Calculations on an interstitial iron atom in beta-silicon nitride (charge -2, spin 1, about Cs symmetry, nucleus: N with 4 Si at 1.80 to 1.89 Å, 2.78 Å from the atom with the most spin) with HSE06 yield a smallest-magnitude principal value of the ¹⁴N hyperfine tensor of -4.26 MHz, a nitrogen-14 hyperfine interaction tensor eigenvalue with the middle absolute value of -5.78 MHz, an A(¹⁴N) principal value (largest in magnitude) of -7.74 MHz and a core contribution to A$_{iso}$(¹⁴N) of 2.23 MHz.